CuAuH₂Se₂ [P2/c] was studied in r2SCAN+D4, where its calculated band-gap energy equals 1.54 eV.
ScOs₂Si₂ [I4/mmm] was studied in isotropic Eliashberg theory in PBEsol, where its superconducting transition temperature from isotropic Eliashberg theory equals 0.4 K.
ZrO(ClO₂)₂ [C2] was studied in HSE06, on the structure from r2SCAN, where its HSE06 electronic dielectric constant equals 2.99.
Na₂ZrS₃ [C2/m] (temperature: 300, bands: hse06, carriers: holes, doping: 19) was studied in r2SCAN's bands fitted to HSE06's (with spin-orbit coupling), where its HSE06+SOC band gap of the bands used equals 2.68 eV.